Computed values

When the (010) surface plane of monoclinic TaNbP2 in Pc, monoclinic (d_slab = 14.1 Å) is calculated with HSE06, the ionization potential is 4.0 eV.
We ran HSEsol on the (100) surface plane of orthorhombic Cd4HgS3Se2 in Imm2, orthorhombic (d_slab = 8.4 Å) and found that its ionization potential is 6.4 eV.
We ran r2SCAN+D3(BJ) on a 2D form of gamma-InSe (3L) and found that its ionization potential is 5.8 eV.
When the (010) surface of In3Ga2P3Sb2 in Cm (8.4 Å film) is calculated with HSE06, the ionization potential is 5.4 eV.